Calculated properties

Task: estimate the r2SCAN result for a (001) slab of orthorhombic intermetallic ScFeCo (space group Imma).
Answer: surface energy σ 2.2 J/m2

Q: What does r2SCAN give for a (010) slab of α-LaB$_3$O$_6$?
A: The surface energy σ is 0.6 J/m2.

Q: What does r2SCAN+rVV10 give for the (0001) surface of Bi3Mg2Br4 (space group P3)?
A: The surface energy σ is 0.1 J/m2.

Task: estimate the r2SCAN+rVV10 result for a (110) slab of face-centered cubic Sr.
Answer: surface energy σ 0.5 J/m2

Q: What does r2SCAN give for a (01$\bar{1}$8) slab of rhombohedral tantalum nitride (Ta$_{20}$N$_{19}$) (space group R$\bar{3}$m)?
A: The surface energy σ is 3.1 J/m2.

Task: estimate the r2SCAN result for a (010) slab of orthorhombic vanadium beryllium silicide (V$_3$Be$_2$Si) (space group Cmcm).
Answer: surface energy σ 2.7 J/m2

Q: What does r2SCAN give for a (10$\bar{1}$) slab of triclinic zirconium iridium oxide (Zr$_{24}$IrO$_{47}$) (space group P1)?
A: The surface energy σ is 1.4 J/m2.

Task: estimate the r2SCAN result for the (017) surface of Ni2Pt7 (space group Immm).
Answer: surface energy σ 1.7 J/m2

Task: estimate the r2SCAN result for a (110) slab of monoclinic lead hafnium oxide (PbHfO$_4$) (space group P2/c).
Answer: surface energy σ 1.2 J/m2

Task: estimate the r2SCAN result for the (010) surface of Ni3Ga2GeSi3 (space group Pmmn) (no spin).
Answer: surface energy σ 1.4 J/m2

Q: What does r2SCAN give for the (100) surface of Ba2LuGaSnO3 (space group P4/nmm)?
A: The surface energy σ is 0.7 J/m2.

Q: What does r2SCAN give for a (10$\bar{2}$) slab of monoclinic scandium vanadium carbide (Sc$_4$V$_6$C$_9$) (space group P2/m)?
A: The surface energy σ is 1.4 J/m2.

Task: estimate the r2SCAN result for a (100) slab of tetragonal calcium hafnium nitride (CaHfN$_2$) (space group I4$_1$/amd).
Answer: surface energy σ 0.9 J/m2

Task: estimate the r2SCAN result for a (12$\bar{3}$2) slab of rhombohedral intermetallic Mg$_3$Ni$_3$Al$_2$ (space group R$\bar{3}$m) (no spin).
Answer: surface energy σ 1.5 J/m2

Task: estimate the r2SCAN result for a (10$\bar{1}$) slab of monoclinic intermetallic MnGa$_6$ (space group P2$_1$/m).
Answer: surface energy σ 0.7 J/m2

Q: What does r2SCAN give for a (001) slab of monoclinic Li$_3$Ti$_3$Mo$_4$Si$_4$N$_{16}$ (space group P2/m)?
A: The surface energy σ is 0.1 J/m2.

Q: What does r2SCAN give for a (041) slab of orthorhombic yttrium zirconium nitride (YZr$_2$N) (space group Cmmm)?
A: The surface energy σ is 1.6 J/m2.

Task: estimate the r2SCAN result for a (101) slab of orthorhombic potassium arsenide (K$_2$As$_3$) (space group Fddd).
Answer: surface energy σ 0.2 J/m2

Q: What does r2SCAN give for a (110) slab of orthorhombic copper magnesium zirconium oxide (Cu$_2$MgZrO$_4$) (space group Pbcm)?
A: The surface energy σ is 0.8 J/m2.

Q: What does r2SCAN give for a (001) slab of D022 VPt$_3$?
A: The surface energy σ is 2.0 J/m2.

Q: What does r2SCAN+rVV10 give for the (0001) surface of Ga3AlTe4 (space group P3m1)?
A: The surface energy σ is 0.1 J/m2.

Q: What does r2SCAN give for a (111) slab of chalcopyrite CuInS$_2$ (space group I$\bar{4}$2d) (remark: may be polar)?
A: The surface energy σ is 0.6 J/m2.

Q: What does r2SCAN+rVV10 give for a (10$\bar{1}$1) slab of trigonal silver gold tantalum telluride (AgAu$_2$TaTe$_4$) (space group P3m1) (remark: perhaps lowered by a distortion)?
A: The surface energy σ is 0.3 J/m2.

Task: estimate the r2SCAN result for a (001) slab of tetragonal yttrium nickel silicide (YNi$_2$Si$_2$) (space group I4/mmm) (no spin).
Answer: surface energy σ 1.9 J/m2